Computed values

At the r²SCAN level, Ru2FeAl (P4/mmm, #123) shows an enthalpy of formation of -0.35 eV per atom.
According to r²SCAN, Cs2AuSn (I-4c2, #120) has a magnetic moment per atom of 0.00 Bohr magnetons per atom.
According to r²SCAN, CuH (P63mc) has a volumetric mass density of 6.81 g cm⁻³, a signed distance to the hull of all other phases (positive above) of 116 meV per atom and a cohesion energy of 3.00 eV per atom. Measurements on it find a density of 6.39 g/cm³ (wurtzite).
According to r2SCAN+rVV10, In3AsS6 (P-1, #2) has a volumetric mass density of 4.57 g cm⁻³, a signed distance to the hull of all other phases (positive above) of -1 meV per atom and a cohesion energy of 3.57 eV per atom.
At the r²SCAN level, Ba2SnO3 (P21/c) shows a V/N of 21.2 Å^3/atom.
At the r2SCAN+U level, TiTcO4 (C2/m, #12) shows a bulk elastic modulus of 219 GPa.
At the r2SCAN+rVV10 level, CdOI2 (P-1, #2) shows an enthalpy of formation of -0.65 eV per atom.
According to r²SCAN, Sc3MoN5 (R-3m, #166) has an enthalpy of formation of -1.50 eV per atom.
At the HSE level, Al2SnTe (I-42d, #122) shows a calculated band gap of 1.64 eV.
At the r2SCAN+U+rVV10 level, Ni6O5(OH)2 (R-3m, #166) shows a shear modulus G of 80 GPa and a Young's modulus E of 201 GPa.
At the r²SCAN level, a (10-10)-oriented V2Cr2GaAl surface (P3m1, #156) shows an E_surf of 2.14 J/m2.
At the HSE level, Na2HfS3 (C2/m, #12) shows an enthalpy of formation of -1.63 eV per atom.
At the r2SCAN+U+rVV10 level, Sn2VO5 (Pc) shows a largest atomic magnetic moment of 1.49 Bohr magnetons, a net magnetization of 0.00 T and an energy change from FM to the most stable non-FM ordering of -3 meV per magnetic atom.
At the r2SCAN+rVV10 level, Ag4MnO3S (P1, #1) shows a V/N of 14.7 Å^3/atom.
According to r2SCAN+rVV10, AlWO5 (P-421m) has a calculated band gap of 0.16 eV.
According to GGA-PBEsol, Fe3Al2 (I4, #79) has an enthalpy of formation of -0.21 eV per atom.